Computed values

NpSi₂ (I4₁/amd) / r²SCAN / formation energy: -0.5 eV per atom
Mn₂KO₄ (P2₁/m) / PBE / largest atomic moment: 2.12 μB / magnetisation: 0.64 T / size of the spin polarisation at Fermi level: 100 % / lead of parallel spins over the best other order: 4 meV per magnetic atom